With transition-state theory on r²SCAN+rVV10, we obtain for the reaction O-H* + HfCl4 → O-HfCl3* + HCl at a full inhibitor layer of 1,3-dimethylimidazol-2-ylidene (bound by IMe + H* → C5H9N2*; 0.7 per nm²) on a-SiO<sub>2</sub> slab with 4.1 surface OH per nm² (surface cell area 1.45 nm², p = 10 Pa) (remark: not checked against measurements; one patch of a glass that a learned potential made; the slab has a lower form; with estimated vibrations) a log10 k in s⁻¹ for the product desorption step at 250 °C of 12.6 and a log10 γ (γ = reaction probability per collision) at 250 °C of 0.0. With transition-state theory on r²SCAN+rVV10, we obtain for the reaction [C4H11O3Si]* + Ru(tmm)(CO)3 → [C4H11O3Si]Ru(tmm)(CO)2* + CO (Ru(tmm)(CO)3 = tricarbonyl(trimethylenemethane)ruthenium) at a full inhibitor layer of butyltrihydroxysilane (bound by Si(nBu)(OH)3 + NH2* → SiC4H11O3* + NH3; 3.4 per nm²) on amorphous Si<sub>3</sub>N<sub>4</sub> film surface with NH<sub>2</sub> and NH site densities of 4.3 and 4.3 nm⁻², respectively (surface cell area 1.16 nm², p = 10 Pa) (remark: not checked against measurements; its edge-sharing tetrahedra may be unusually reactive; one patch of a glass that a learned potential made; the slab has a lower form; with estimated vibrations) a log10 k in s⁻¹ for the product desorption step at 250 °C of 12.8 and a log10 γ (γ = reaction probability per collision) at 250 °C of -19.9. Calculations on the reaction [C6H5S]* + MoCl5 → Cl* + [C6H5S]MoCl4 at a full inhibitor layer of benzenethiol (bound by PhSH + OH* → C6H5S* + H2O; 2.7 per nm²) on a-Al<sub>2</sub>O<sub>3</sub> slab with 7.2 surface OH per nm² (surface cell area 1.11 nm², p = 10 Pa) with transition-state theory on optB88-vdW//r²SCAN+rVV10 (remark: not checked against measurements; in the adsorbed product the ligand only bridges to the surface; one patch of a glass that a learned potential made; the slab has a lower form; with estimated vibrations) yield a log10 k in s⁻¹ for the product desorption step at 400 °C of 12.2. Calculations on the reaction C4H4N* + H* → pyrrole at a full inhibitor layer of pyrrole (bound by pyrrole + OH* → C4H4N* + H2O; 3.3 per nm²) on a-HfO<sub>2</sub> slab with 6.7 surface OH per nm² (A = 1.19 nm² per cell) with transition-state theory on r²SCAN+rVV10 (remark: this method missed its lab check on layers' densities and losses; one patch of a glass that a learned potential made) yield a log10 k in s⁻¹ for the product desorption step at 250 °C of 10.3.